Calculated properties

Within PBE, a neutral vacant N site (Va_N) (site 1 of 2) in beta-trisilicon tetranitride (28-atom supercell) is found to have a calculated widest band gap in the vicinity of the Fermi level of 1.407 eV and a calculated electronic gap between occupied and empty levels of 0.000 eV. When undoped Si3N4 (amorphous) is measured, the band gap is 5.0 eV (approximate value). Within PBE, Mg₁₄HfSn (space group Amm2) is found to have a N(E) within ~0.4 eV of EF of 0.482 states/eV per atom.